LaPd2Al8 [No. 12] was studied in r²SCAN, where its imaginary part of the dielectric constant due to interband transitions at 0.5 eV equals 70, its imaginary part of the dielectric constant due to interband transitions at 0.75 eV equals 54, its imaginary part of the dielectric constant due to interband transitions at 1 eV equals 41, its imaginary part of the dielectric constant due to interband transitions at 1.25 eV equals 37, its imaginary part of the dielectric constant due to interband transitions at 1.5 eV equals 31 and its imaginary part of the dielectric constant due to interband transitions at 2 eV equals 25.
Within r²SCAN, Fe4Ni5 [I4/mmm] is found to have an imaginary part of the dielectric constant due to interband transitions at 0.5 eV of 30, an imaginary part of the dielectric constant due to interband transitions at 0.75 eV of 21, an imaginary part of the dielectric constant due to interband transitions at 1 eV of 21, an imaginary part of the dielectric constant due to interband transitions at 1.25 eV of 28, an imaginary part of the dielectric constant due to interband transitions at 1.5 eV of 25 and an imaginary part of the dielectric constant due to interband transitions at 2 eV of 26.
Within r²SCAN, La5Pd2Ge5 [No. 12] is found to have an imaginary part of the dielectric constant due to interband transitions at 0.5 eV of 39, an imaginary part of the dielectric constant due to interband transitions at 0.75 eV of 41, an imaginary part of the dielectric constant due to interband transitions at 1 eV of 35, an imaginary part of the dielectric constant due to interband transitions at 1.25 eV of 26, an imaginary part of the dielectric constant due to interband transitions at 1.5 eV of 20 and an imaginary part of the dielectric constant due to interband transitions at 2 eV of 15.
Co3PtTe8 [C2/m] was studied in r2SCAN+rVV10, where its imaginary part of the dielectric constant due to interband transitions at 0.5 eV equals 23, its imaginary part of the dielectric constant due to interband transitions at 0.75 eV equals 23, its imaginary part of the dielectric constant due to interband transitions at 1 eV equals 23, its imaginary part of the dielectric constant due to interband transitions at 1.25 eV equals 26, its imaginary part of the dielectric constant due to interband transitions at 1.5 eV equals 21 and its imaginary part of the dielectric constant due to interband transitions at 2 eV equals 21.
La2Ta2O5Se2 [I4/mmm] was studied in r²SCAN, where its imaginary part of the dielectric constant due to interband transitions at 0.5 eV equals 8.1, its imaginary part of the dielectric constant due to interband transitions at 0.75 eV equals 11, its imaginary part of the dielectric constant due to interband transitions at 1 eV equals 7.8, its imaginary part of the dielectric constant due to interband transitions at 1.25 eV equals 5.7, its imaginary part of the dielectric constant due to interband transitions at 1.5 eV equals 3.8 and its imaginary part of the dielectric constant due to interband transitions at 2 eV equals 1.3.
Y3Pd13B2 [No. 191] was studied in r²SCAN, where its imaginary part of the dielectric constant due to interband transitions at 0.5 eV equals 66, its imaginary part of the dielectric constant due to interband transitions at 0.75 eV equals 47, its imaginary part of the dielectric constant due to interband transitions at 1 eV equals 42, its imaginary part of the dielectric constant due to interband transitions at 1.25 eV equals 36, its imaginary part of the dielectric constant due to interband transitions at 1.5 eV equals 27 and its imaginary part of the dielectric constant due to interband transitions at 2 eV equals 18.
YMgAl [No. 189] was studied in r²SCAN, where its imaginary part of the dielectric constant due to interband transitions at 0.5 eV equals 36, its imaginary part of the dielectric constant due to interband transitions at 0.75 eV equals 44, its imaginary part of the dielectric constant due to interband transitions at 1 eV equals 42, its imaginary part of the dielectric constant due to interband transitions at 1.25 eV equals 43, its imaginary part of the dielectric constant due to interband transitions at 1.5 eV equals 38 and its imaginary part of the dielectric constant due to interband transitions at 2 eV equals 23.
Mg3Ag2Zn9 [Immm] was studied in r²SCAN, where its imaginary part of the dielectric constant due to interband transitions at 0.5 eV equals 133, its imaginary part of the dielectric constant due to interband transitions at 0.75 eV equals 89, its imaginary part of the dielectric constant due to interband transitions at 1 eV equals 56, its imaginary part of the dielectric constant due to interband transitions at 1.25 eV equals 36, its imaginary part of the dielectric constant due to interband transitions at 1.5 eV equals 28 and its imaginary part of the dielectric constant due to interband transitions at 2 eV equals 21.
Mg4Rh2Ag [No. 166] was studied in r²SCAN, where its imaginary part of the dielectric constant due to interband transitions at 3 eV equals 9.3 and its imaginary part of the dielectric constant due to interband transitions at 5 eV equals 2.7.
Within r²SCAN, Nb13Au3 [No. 47] is found to have an imaginary part of the dielectric constant due to interband transitions at 0.5 eV of 141, an imaginary part of the dielectric constant due to interband transitions at 0.75 eV of 90, an imaginary part of the dielectric constant due to interband transitions at 1 eV of 73, an imaginary part of the dielectric constant due to interband transitions at 1.25 eV of 53, an imaginary part of the dielectric constant due to interband transitions at 1.5 eV of 42 and an imaginary part of the dielectric constant due to interband transitions at 2 eV of 31.
Within r²SCAN, trivanadium tetrasulfide [No. 12] is found to have an imaginary part of the dielectric constant due to interband transitions at 0.5 eV of 7.5, an imaginary part of the dielectric constant due to interband transitions at 0.75 eV of 4.8, an imaginary part of the dielectric constant due to interband transitions at 1 eV of 9.0, an imaginary part of the dielectric constant due to interband transitions at 1.25 eV of 12, an imaginary part of the dielectric constant due to interband transitions at 1.5 eV of 11 and an imaginary part of the dielectric constant due to interband transitions at 2 eV of 8.5.
SrRh2Ga3 [No. 63] was studied in r²SCAN, where its imaginary part of the dielectric constant due to interband transitions at 0.5 eV equals 71, its imaginary part of the dielectric constant due to interband transitions at 0.75 eV equals 60, its imaginary part of the dielectric constant due to interband transitions at 1 eV equals 39, its imaginary part of the dielectric constant due to interband transitions at 1.25 eV equals 26, its imaginary part of the dielectric constant due to interband transitions at 1.5 eV equals 17 and its imaginary part of the dielectric constant due to interband transitions at 2 eV equals 11.